DFT results

With harmonic transition-state theory on r2SCAN+rVV10//rev-vdW-DF2, we obtain for the reaction Rh(C2H4)2(Cp)* → Rh(cyclo[CCHCHCHCH])(C2H4)2* + H* on Rh(211) precovered with 7.9 NH per nm² (1.78 nm² cell) (remark: the same calculation in rev-vdW-DF2 missed its lab check on clean surfaces' barriers; the slab's lower magnetic state isn't used; may be too fast, as any rise to the separated fragments isn't counted) a log10 k_fwd (s⁻¹) at 200 °C of 4.4, a log10 k_fwd (s⁻¹) at 300 °C of 5.8, a log10 k_fwd (s⁻¹) at 400 °C of 6.7 and a log₁₀ of the reaction probability per gas-surface collision at 300 °C, without blocking by the layer of -3.1.